compound & case & theory & remark & result \\
\hline
(110)-oriented silicon with hydrogen surface termination outside the reaction site & band of the twist of SiH2 bonded to Cl and Ge (one mode per cell) at the reacting site before the step SiH2Cl* → SiH* + HCl(g) (at two bonded surface atoms (Ge-SiH2Cl and Ge-H)), 1.3 nm² cell & rev-vdW-DF2 & - & ν̃_harm 666 cm^-1 \\
(101) surface of α-cristobalite SiO2 with 4.9 Q³ silanols/nm² & band of the torsion of OH bonded to Si (2 modes per cell) at the reacting site after the step O-SiH2I* + H2O → O-SiH2(OH)* + HI (earlier: SiH2I2 binds at O-H and loses I as HI), 1.6 nm² cell & r2SCAN+rVV10 & such values missed their lab check in r2SCAN+rVV10; the product may have lower forms; less sure, as it couples to atoms that were held & intensity-weighted ⟨ν̃_harm⟩ 615 cm^-1; harmonic frequency of the deuterated isotopologue (D replacing H) 455 cm^-1 \\